Calculated properties

| Formula | Case | Method | Remark | Result |
|---|---|---|---|---|
| thermal ALD of TiSi2 on Si/Ti-terminated C54-TiSi2(131) (axes a < b < c) from Ti(CH3)Cl3, then SiH3Cl | doses: 10 Pa for 2 s then 100 Pa for 10 s, with 5 s purges | a mean-field microkinetic model on r2SCAN+rVV10//rev-vdW-DF2 (worse than guessing on published processes) | this model missed its lab check; growth from the precursor alone may be false; the model has no sink for the precursor's carbon, so any that stays limits growth; saturation is unsure, as dense layers rebuild the surface; no growth of TiSi2, with solid SiC favoured; that may be false, as this functional puts deposition too far uphill | net per-cycle Si growth at 100 °C 0.00 atoms/nm²; net per-cycle Ti growth at 100 °C 0.00 atoms/nm²; net per-cycle Si growth at 300 °C 0.00 atoms/nm²; net per-cycle Ti growth at 300 °C 0.00 atoms/nm²; net per-cycle Si growth at 400 °C 0.00 atoms/nm²; net per-cycle Ti growth at 400 °C 0.00 atoms/nm² |
| Ti5Si3 thermal ALD (Ti(CH3CH(CH3)O)4 pulse, then SiH3N(CH3)2 pulse) on the Si/Ti-terminated (0001) face of Ti5Si3 | doses: 10 Pa for 2 s then 100 Pa for 10 s, with 5 s purges | a mean-field microkinetic model on optB88-vdW//rev-vdW-DF2 (worse than guessing on published processes) | this model missed its lab check; the model has no sink for the precursor's carbon, so any that stays limits growth; no growth of Ti5Si3, with solid Ti2O3 favoured; that may be false, as this functional puts deposition too far uphill; not yet steady | net per-cycle Si growth at 100 °C 0.00 atoms/nm²; net per-cycle Ti growth at 100 °C 0.00 atoms/nm² |
| thermal ALD of ZrSi2 on Si-terminated ZrSi2(021) (axes c < a < b) from ZrCpCl3, then SiH4 | doses: 10 Pa for 2 s then 100 Pa for 10 s, with 5 s purges | a mean-field microkinetic model on RPBE//rev-vdW-DF2 (worse than guessing on published processes) | this model missed its lab check; the model has no sink for the precursor's carbon, so any that stays limits growth; no growth of ZrSi2; that may be false, as this functional puts deposition too far uphill; not yet steady | net per-cycle Si growth at 400 °C 0.028 atoms/nm²; net per-cycle Zr growth at 400 °C 0.00 atoms/nm² |
| TiSi by thermal ALD from Ti(C6H6)2 (first pulse), SiHCl3 (second pulse) and H2 (third pulse) on the Si-terminated TiSi(210) surface (axes b < c < a) | doses: 10 Pa for 2 s then 100 Pa for 10 s then 100 Pa for 10 s, with 5 s purges | a mean-field microkinetic model on RPBE//rev-vdW-DF2 (worse than guessing on published processes) | this model missed its lab check; the model has no sink for the precursor's carbon, so any that stays limits growth; some by-products' volatility is assumed; no growth of TiSi; that may be false, as this functional puts deposition too far uphill | net per-cycle Si growth at 100 °C 0.00 atoms/nm²; net per-cycle Ti growth at 100 °C 0.00 atoms/nm²; net per-cycle Si growth at 200 °C 0.00 atoms/nm²; net per-cycle Ti growth at 200 °C 0.00 atoms/nm²; net per-cycle Si growth at 300 °C -0.047 atoms/nm²; net per-cycle Ti growth at 300 °C -0.047 atoms/nm² |